According to r2SCANh, Ba2YBiO6 in R-3 has a calculated band gap of 3.8 eV.
At the r2SCAN level, NaGaOS in Pmc2_1 shows a calculated band gap of 3.3 eV.